DFT results

Crystal & Space group & Case & Theory & Remark & Isotropic ⁹¹Zr hyperfine coupling a [MHz] \\
\hline
monoclinic zirconium(IV) oxide & #14 & point defect Mo$_{\mathrm{Zr}}$, charge 0, spin 1, about C1 symmetry, nucleus: Zr with 7 O at 2.05 to 2.28 Å, 3.43 Å from the atom with the most spin & PBEsol on HSE06 geometries & hardly checked against measurements for such a metal; the isotropic part is numerically unsure by about 3 MHz; the isotropic part lacks core polarization & -5.46 \\